Computed values

- wurtzite GaN (space group P6<sub>3</sub>mc), vacancy-vacancy pair (v<sub>Ga</sub>–v<sub>N</sub>), charge +2, spin 1, about Cs symmetry, nucleus: N with 4 Ga at 1.94 to 1.95 Å, 3.0 Å from the atom with the most spin, mean of 2 alike: PBEsol on HSE06 geometries isotropic part of the nitrogen-14 hyperfine tensor 1.43 MHz, axial part b of the ¹⁴N hyperfine interaction (A∥ = a<sub>iso</sub> + 2b) 1.21 MHz, C<sub>Q</sub>(¹⁴N) -0.10 MHz, site spin magnetisation (Voronoi-cell integration) 0.045 electrons
- wurtzite AlN, N-site As, charge +3, spin 1/2, about C1 symmetry, nucleus: N with 4 Al at 1.83 to 1.92 Å, 3.19 Å from the atom with the most spin, mean of 2 alike: HSE06 isotropic part of the nitrogen-14 hyperfine tensor 9.10 MHz, axial part b of the ¹⁴N hyperfine interaction (A∥ = a<sub>iso</sub> + 2b) 4.21 MHz, C<sub>Q</sub>(¹⁴N) 0.35 MHz, η<sub>EFG</sub> 0.55, site spin magnetisation (Voronoi-cell integration) 0.079 electrons, site-projected net spin of s character (PAW sphere) 0.004 electrons